Simulation summary

IrSbP (space group P21/c)
functional: HSE06
calculated bandgap energy: 1.44 eV

As4In2SnZn (space group No. 121), substitutional Au impurity at the Zn site, 1 in 4
functional: HSE06
calculated E_gap (HOMO-LUMO): 0.000 eV

ordered Cs2MgPbAs0.5P1.5 (space group No. 42)
functional: GGA-PBEsol
volume per atom: 32.0 Å^3/atom

Bi2GeSe4 (space group No. 160), freestanding sheet, 1 layer
functional: rev-vdW-DF2
ΔEf: -0.27 eV/atom

SSe5Sn2Ta (space group No. 8), neutral missing Se atom (site 3 of 5), 27-atom cell, from the pure elements
functional: rev-vdW-DF2
remark: doubtful: it includes the strain energy of another functional's geometry
E_form: 1.01 eV

Au2CoY8 (space group No. 12)
functional: PET-OMat-S (machine-learned potential)
B0: 54 GPa

ordered MgIn0.8Ga0.2 (space group No. 123)
functional: r2SCAN+D3(BJ)-ATM
DOS within ~0.4 eV of EF: 0.345 states/eV per atom

rock salt indium(III) arsenide (space group No. 225), neutral Fe at an interstitial site, 32-atom cell
functional: GGA-PBEsol
DOS within ~0.4 eV of EF: 0.510 states/eV per atom
spin polarisation near the Fermi level: -0.23 %
M_tot per cell: 1.532 μ_B
maximum spin magnetic moment on a single atom: 1.117 μ_B